crystal & system & functional & maximum attractive force on the departing AlBr [eV/Å] & outward normal displacement Δz of AlBr at the force maximum [Å] & off-normal angle of the AlBr trajectory as it gets clear of the surface [deg] & lateral kinetic energy of AlBr as it clears the surface [eV] & internal kinetic energy of AlBr at the moment of escape [eV] & slab kinetic energy as AlBr clears the surface [eV] \\
\hline
(110)-oriented aluminum with 6.7 × 10¹⁴ bromine atoms/cm² added to its bare surface & recoil ejection of AlBr from the surface, kick along the outward normal to the group AlBr as a whole with ligands that it shared with its neighbours, which has 7 Al-Al, 1 Al-Br and 1 Br-Al bonds to the surface and whose Al lies 2.24 Å below the highest atom, 0.90 nm² cell at 0 K, one trajectory after a recoil of 3.651 eV & r2SCAN molecular dynamics & 2.31 & 0.650 & 16 & 0.03 & 0.02 & 0.44 \\